Calculated properties

FeGaO3 [P63/mmc] (spins 90° spiral) was studied in LDA+U, where its maximum local spin moment equals 4.284 Bohr magnetons. Experimentally, FeGaO3 (Pc2_1n, Pna21) has an ordered moment of 4.5 μB (for Fe, Fe2 site).
Gd2S2Te [P-3m1, #164] (on the lattice of Ac2S2Te) was studied in CAM-B3LYP, where its magnetization M equals 2.80 μ_B/atom.
Within SOGGA11, Sc4NiIn3 [P4/mmm, #123] (spins alternating (110) planes) is found to have a magnetization M of 0.00 μ_B/atom.
Ti4WCo [Cmmm, #65] was studied in MACE-MPA-0 (machine-learned potential), where its atomic volume equals 15.3 Å3/atom.
Within TPSSh, Zn8SeTe7 [Pmm2, #25] (+1.2% shear strain between [100] and [001]) (remark: doubtful) is found to have an optical constant k at λ = 589 nm of 0.060 and an optical constant k at λ = 193 nm of 2.163.
NaAgTe [Cmme, #67] was studied in DFT-PBEsol, where its atomic volume equals 30.6 Å3/atom.
Within DFT-r2SCAN, Mg7CdSi4 [P-43m] is found to have an atomic volume of 21.1 Å3/atom.
PbGe4Se5 [Immm, #71] was studied in DFT-r2SCAN, where its density ρ equals 6.240 g/cm3, its average distance from each atom to its closest neighbor equals 2.781 Å, its a-axis length equals 4.036 Å, its b equals 5.762 Å, its lattice parameter c equals 20.43 Å and its average Pb-site bond length (6 nearest neighbors) equals 2.988 Å.